## CaMoNiP2 [I-4m2]
r2SCAN meta-GGA results
Mo 4d orbital occupancy per atom: 5.7
occupied Mo 4d band center relative to the Fermi level: -2.95 eV
Ni 3d orbital occupancy per atom: 8.9
occupied Ni 3d band center relative to the Fermi level: -2.31 eV
P 3p orbital occupancy per atom: 3.9
occupied P 3p band center relative to the Fermi level: -4.33 eV

## Ni2RhCuN [P4/mmm]
r2SCAN meta-GGA results
magnetic moment on the nickel atom: 0.13 μB
magnetic moment on the rhodium atom: 0.05 μB
magnetic moment on the nitrogen atom: 0.04 μB

## Hf3WFe8 [R3m]
r2SCAN meta-GGA results
total spin mag. moment incl. SO coupling: 16.28 μB per formula unit

## Sr3Rh3Si2 [Pnma]
r2SCAN meta-GGA results
electric field gradient V_zz at Si: 2.15 ×10²¹ V/m²
silicon electric field gradient (EFG) asymmetry parameter: 0.92